| Compound | Symmetry | Case | Method | Result |
|---|---|---|---|---|
| Cl6Cs2Sn(10-10) | P-3m1 | 6.2 Å film | DFT (PBEsol) | electron affinity 3.4 eV |
| InN2STi4 | Amm2 | - | r2SCAN meta-GGA | volume 13 Å³/atom |
| AlMgY4Zn2(10-10) | R-3m | 5.9 Å film | r2SCAN meta-GGA | surface energy 1.2 J/m2 |
| AuO2Rh | P63/mmc | - | r2SCAN meta-GGA | volume 13 Å³/atom |